When the etch step (*O)3SiF + CHF3(g) → (*O)2SiF2 + *OCHF2 (CHF3 breaking the Si-O back bond) on a-SiO$_{2}$ (4.1 F/nm²) (cleavage of the 1.64 Å bond of the Si initially coordinated by F at 1.56 Å and O at 1.61, 1.62 and 1.64 Å, cell area 1.45 nm²) is calculated with r2SCAN+rVV10 (remark: one patch of a glass that a learned potential made; one site of one small amorphous model; the surface is metastable, as it has a lower form), the final-state length of the newly formed Si–F bond is 1.56 angstrom and the final-state length of the newly formed O–C bond is 1.36 angstrom.
We ran r2SCAN+rVV10 on the etch step F(g) → F (on its neighbour Si), with none of the surface's bonds parted (the first reaction of F• near the C-Si back bond of (*Si)2(*SiF)CF; C in place of the reacting Si atom) on Si(100)-(2×1):F with one F on each dimer atom (simulation cell with a 1.18 nm² cross-section parallel to the surface) (remark: a structure isn't fully relaxed; its electronic state is in doubt) and found that its product-state length of the new Si-F bond is 1.64 angstrom.